Simulation summary

tetragonal NiAu3 [I4/mmm] was studied in r²SCAN, where its density of states within about 0.4 eV of the Fermi level equals 0.696 states/eV per atom.
an orthorhombic Ti3B4(0 1 0) slab [Immm] (film 8.1 angstroms in thickness) was studied in MS-B86bl, where its work function equals 4.14 eV.
Sn2S3 [P21/m] was studied in LDA (remark: doubtful: it includes the strain energy of another functional's geometry), where its formation energy equals -0.49 eV per atom. In the lab, Sn2S3 (Pnma) shows a formation enthalpy of -263.59 kJ/mol (298 K).
An antimony-for-molybdenum substitution (Sb_Mo) (site 2 of 2) in orthorhombic TaMo2ReSe8 [Pmm2] (1-in-4 replacement) was studied in rev-vdW-DF2, where its density of states within about 0.4 eV of the Fermi level equals 0.376 states/eV per atom, its net spin moment of the cell equals 0.001 μB and its largest spin moment on one atom equals 0.001 μB.